DFT results

hexagonal Ca1 P1 (P-62m), one calcium and one phosphorus atom with their lattice sites swapped, charge: 0; r²SCAN (remark: ends as another defect, in which an exchanged atom lies far from the site that it was given); site-exchange energy for two neighboring atoms 7.00 eV
monoclinic Ga1 Nb1 O4 (C2/m), one gallium and one niobium atom with their lattice sites swapped, charge: 0; r²SCAN; site-exchange energy for two neighboring atoms 0.83 eV